DFT results

| compound | system | functional | remark | shortest bond from adsorbate Ni to surface Si [Å] | shortest bond from adsorbate Ni to surface Ni [Å] | shortest bond from adsorbate C to surface Si [Å] | shortest bond from adsorbate C to surface Ni [Å] | longest Ni-C bond length within the adsorbate [Å] | longest C-H bond length within the adsorbate [Å] |
|---|---|---|---|---|---|---|---|---|---|
| Ni(CH2CHCH)* on SiCl-precovered Ni-terminated δ-Ni2Si(100) (cell axes ordered b < a < c, 8.6 SiCl per nm²) | surface cell area 1.05 nm² | rev-vdW-DF2 | the layer rearranges into a higher form than its reference, and a lower one may exist; the layer has a lower arrangement that the search missed | 2.37 | 2.40 | 1.88 | 2.11 | 2.25 | 1.10 |